First-principles data

Within r2SCAN, the (112) surface of TaCoSi [Pnma] (no spin) is found to have a surface energy of 2.8 J/m2.
Within HSE06, K2TaNbO6 [P-1] is found to have a calculated least direct gap of 5.44 eV and a calculated band gap with spin-orbit coupling of 5.43 eV. Measurements on KTa0.5Nb0.5O3 (alloy) find a band gap of 3.6 eV.
YAlSi$_2$ [P$\bar{3}$m1] was studied in r2SCAN, where its formation energy equals -0.5 eV/atom.
Within PBEsol, Cs2Zr9Ru12Al5Sb2 [P-4m2] is found to have a formation energy of -0.6 eV/atom.
The point defect $\mathrm{He_{i}}$ in Zr$_6$C$_5$ [C2/m] was studied in r2SCAN, where its binding energy of one added He atom equals -2.15 eV, its volume that one added He atom takes up equals 4.0 Å³ and its change of the cell's net moment with one He atom added equals 0.00 μB.
ZnScGaO$_4$ [P2/m] was studied in HSE06, where its volume equals 11 Å³/atom.
Rb$_{31}$Ga(BF$_4$)$_2$Br$_{24}$Cl$_6$ [Cmm2] was studied in r2SCAN+rVV10, where its shear modulus equals 7 GPa and its Young's modulus equals 19 GPa.
Within r2SCAN, Ac$_4$GeSe$_3$ [I4/mmm] is found to have a surface energy of the lowest termination of the easiest face of 0.58 J/m² and a work function of the lowest termination of the easiest face of 2.27 eV.
Be$_4$BPS$_4$ [R3m] was studied in HSEsol, where its calculated band gap equals 3.3 eV.
Within r2SCAN, ZrTiBCAs [P$\bar{3}$m1] is found to have a net magnetic moment of 0.0 μB/atom.
RhGe [P2$_1$/c] was studied in r2SCAN, where its density equals 10.00 g/cm³, its energy above competing phases equals 64 meV/atom, its cohesive energy equals 5.15 eV/atom and its states at Fermi level equals 0.11 per eV per atom. Experiment gives RhGe (orthorhombic, Pnma) a density of 9.7 g/cm³.
Within r2SCAN, Sr3SnSeS3 [Pmn21] is found to have a volume of 28 Å³/atom.
AgZn$_2$InS$_4$ [Pmn2$_1$] was studied in HSE06, where its net magnetic moment equals 0.0 μB/atom.
Within HSEsol, K$_{24}$Bi$_7$BrCl$_{48}$ [P$\bar{1}$] is found to have a calculated band gap of 2.7 eV.
Within r2SCAN, Ba$_8$Bi$_3$AsSe$_2$ [P1] is found to have a calculated band gap of 1.2 eV.
Within r2SCANh, NaSr$_4$SiS$_4$ [C2] is found to have a calculated band gap of 1.6 eV.
Within r2SCAN, interstitial H in FeCo2Ge4 [C2/m] is found to have a change of the cell's net moment with one H atom added of 1 μB.
Within vdW-DF-cx, RbTlPdI$_4$ [P4/mmm] is found to have a density of 5.17 g/cm³ and an energy above competing phases of 34 meV/atom.
Within r2SCAN, ThMn$_2$B$_2$C [I4/mmm] is found to have a shear modulus of 89 GPa and a Young's modulus of 220 GPa.
Within an optimally tuned hybrid (PBE-based), CdSnO$_3$ [R3c] is found to have a tuned share of exact exchange at short range of 23.2 % and a spread of the Wannier function that it's tuned on of 0.99 Å².
CsCuMo$_3$O$_{10}$ [Pnma] was studied in r2SCAN+U, where its density equals 4.91 g/cm³ and its energy above competing phases equals 10 meV/atom.
The (100) surface of Rb2In2Te3Se [Fmm2] was studied in r2SCAN+rVV10, where its ionization energy equals 3.7 eV.
Within r2SCAN, MgV$_{10}$Cu$_7$ [Amm2] is found to have a net magnetic moment of 0.0 μB/atom.
Within r2SCAN+rVV10, rock-salt MgTe (spin-paired calculation) is found to have a density of 4.85 g/cm³ and a cohesive energy of 3.15 eV/atom. In experiments on MgTe (phase not stated), the cohesive energy is 571 kJ/mol (heats of formation). In experiments on MgTe (wurtzite, P63mc), the density is 3.85 g/cm³.